Compound & Symmetry & System & Functional & Result \\
\hline
xenotime-type ErAsO$_{4}$ & - & (310) face & r2SCAN & surface energy σ 0.9 J m-2 \\
orthorhombic TaLaO$_{4}$ & - & - & DD-RSH-CAM with spin-orbit coupling & calculated energy by which the lowest direct gap exceeds the band gap with the DD-RSH-CAM functional 0.10 eV \\
ScY$_{2}$N$_{3}$ & P$\bar{3}$m1, no. 164 & start: r²SCAN & G0W0@r²SCAN & minimum direct gap from r²SCAN-based G₀W₀ 1.71 eV; minimum direct gap minus fundamental gap from G0W0 on top of r2SCAN 0.62 eV \\
KOsO4 & I41/a & - & r2SCAN & net magnetic moment μ 0.0 μB/atom \\